Computed values

Ti4S4Te3Se, sheet | DFT (PBE) (remark: doubtful: it includes the strain energy of another functional's geometry) | mixing enthalpy ΔH$_{mix}$ with respect to TiSSe and TiSTe in the same 2D structure 1.533 meV/atom